DFT results

Compound; Symmetry; Case; Functional; Result
spinel ZnGa2O4; Fd-3m; -; HSE06 hybrid DFT; calculated VBM–CBM gap 4.40 eV
K4Ca(CN2)3; R-3m; -; r2SCAN+U ΔSCF, scaled to measurement; estimated lowest Eu²⁺ 4f→5d absorption energy 2.66 eV
Au/Pd(100) (T = 280 K, F = 0.001 ML/s); -; -; VASP (PBE); "diffusion barrier on the terrace 0.601 eV; step-edge descent barrier 0.497 eV; log₁₀ of the surface density of islands in 1/cm² 12.60; proportion of seed left uncovered after 1 monolayers 2.82 %; fraction of atoms incorporated into the seed layer by exchange 0.0 %"
Zn3Rb2O4; #15; (20-1) facet; r2SCAN+rVV10; E_surf 0.74 J/m^2
Pt2EuSi2; #129; -; r2SCAN meta-GGA; "maximum local magnetic moment 6.70 μB; μ_0M_s 0.00 T; absolute value of the spin polarization at E_F 0.0 %; magnetic energy difference ΔE = E_other − E_FM (lowest-energy other order) -9 meV per magnetic atom"
SiNI; #29; -; r2SCAN+D4; net magnetization 0.00 μB/atom
Pt4LaK; #166; -; r2SCAN+rVV10; net magnetization 0.00 μB/atom
primitive tetragonal Rh4DyB4; -; (001) facet; RPBE; "H adsorption energy (RPBE) -0.29 eV; E_ads of CH3 (RPBE) 0.69 eV; difference in adsorption energy (H minus CH3) calculated with the RPBE functional -0.98 eV"
Me3SiNHMe at 200 °C; -; -; B3LYP-D3(BJ); "oxide-surface transition-state energy 0.40 eV; oxide-surface reaction energy -0.82 eV"
AlGaPSe; #166; -; optB86b-vdW; volume per atom 22.8 Å³/atom
Ni4ThAc2; #191; -; r2SCAN meta-GGA; "density ρ 8.86 g/cm3; atomisation energy per atom 4.79 eV per atom; N(E_F) 0.89 per eV per atom"
KHF2 (potassium acid fluoride); #58; -; HSE06 hybrid DFT; calculated min. direct gap 9.08 eV